the reaction Ir(CH2CHCH2)(CO)3* → Ir(CH2CHCH2)(CO)2* + CO* on Ir(111) precovered with 5.6 NH per nm², 1.61 nm² cell
functional: rev-vdW-DF2
remark: the layer has a lower arrangement that the search missed; the layer rearranges into a higher form than its reference, and a lower one may exist; the search may have missed a lower arrangement of the layer
d(Ir–O) at the transition state for the bond being cleaved: 2.62 Å
imaginary frequency of the transition state (magnitude, rigid slab): 68 cm-1
net Bader charge on the adsorbate in the activated complex: -0.74 e
ZPE difference between transition state and initial state: -0.03 eV